DFT results

ordered Hf₀.₅Zr₀.₅O₂ (Pc), tungsten–vacancy defect pair (W_Hf–V_Zr), ordered phase of the alloy, minimum-energy defect configuration at each q
functional: DFT-r2SCAN
remark: not checked against measurements
trace of the relaxation volume tensor for q = -2, EF at the VBM: 5.6 Å³
V_rel (q = -2, EF = CBM): 1.4 Å³
change in formation energy per unit tensile biaxial strain in the (001) plane for charge state -2 with the Fermi level at the valence band maximum: -58 meV/%
dE_f/dε (uniaxial stress ∥ [100], tensile ε > 0, q = -2, EF = E_VBM): -23 meV/%

gas-phase dissociative electron attachment e⁻ + Zr(NMe2)(OH)2 → Zr(OH)2⁻ + NMe2
functional: B2GP-PLYP-D3(BJ)//ωB97X-D3(BJ)
remark: not checked against measurements
thermochemical threshold at 0 K: 3.55 eV

V_O with added N near the a-Al₂O₃/a-InGa₃Zn₂O₈ interface, depth in a-InGa₃Zn₂O₈ = 2.6 Å, relative to interface 1
functional: DFT-r2SCAN
remark: one site in one model; shallow levels aren't counted
equilibrium charge state for EF = E_VBM of a-InGa₃Zn₂O₈: 1 e
defect charge state with the Fermi level at the conduction band edge of amorphous InGa₃Zn₂O₈: -1 e

surface step BH₂OC(CH₃)(CHC(CH₃)(O))* → BHOC(CH₃)(CHC(CH₃)(O))* + H* on the Rh(211) surface
functional: harmonic transition-state theory on RPBE//rev-vdW-DF2
remark: a bond is so stretched that an adsorbate may be little more than its pieces
300 °C reverse rate constant per site at unit coverages, log10(k/s⁻¹): 6.3

aqueous conversion of [B(C2O4)(OH)(H2O)] (tetrahedral, singlet, ligand bound by 2 carboxyl O) to [B(C2HO4)(OH)2] (trigonal planar, singlet, ligand bound by 1 carboxyl O, protonated at carboxyl O), balanced by liquid water; ligand, in any protonation state: oxalate
functional: ωB97M-V/SMD//B3LYP-D4 with 12 explicit outer waters and a learned potential's vibrations
remark: not checked against measurements; unsure by about 10 kJ/mol; a species often fell apart among outer waters
standard ΔG at 25 °C: 66.0 kJ/mol

zirconium disilicide (ZrSi₂) (Cmcm), native zirconium interstitial
functional: r2SCAN + defect scattering theory
remark: not checked against measurements; a host atom left its site as it relaxed
Δρ0,avg/c in the dilute limit: 65.6 μΩ cm per at.%
dρ_0,a/dc (c → 0): 48.5 μΩ cm per at.%
dilute-limit defect resistivity per at.% for current along b: 108 μΩ cm per at.%
c-axis residual resistivity per atomic percent in the dilute limit: 40.3 μΩ cm per at.%

stack of ZrO₂ (monoclinic, (010) orientation) between TiN(001) electrodes with its oxygen content raised by 5.5 atoms/nm², O atom (bonded to 1 Al at 1.85 Å and 3 Zr at 2.27 to 2.29 Å; bonded to the added Al; 4.4 Å into the monoclinic ZrO2(010) from the electrode's outer plane) at Al on Zr's site (3.4 Å into the monoclinic ZrO2(010) from the electrode's outer plane) in a stack
functional: r2SCAN ΔSCF
remark: atoms' shifts narrowly missed their lab check; one small model of the interface; includes a wider rearrangement of the stack; atoms move off their sites; the shift's zero is unsure by a few tenths of an eV
oxygen 1s core-electron binding energy relative to its average between 3 and 5.5 Å from the metal in defect-free monoclinic ZrO₂(010): 0.44 eV

Ge(100)-(2×1), with one H on each dimer atom, band of the skeletal bend at Ge bonded to three Ge and N (mixed with the torsion of CH3 bonded to N; motion of the slab's own bonds; one mode per cell) at the reacting site after the step Ge-H* + SiMe3(NMe2) → Ge-NMe2* + SiHMe3, 1.3 nm² cell
functional: rev-vdW-DF2
remark: the product may have lower forms
harmonic vibrational frequency: 294 cm-1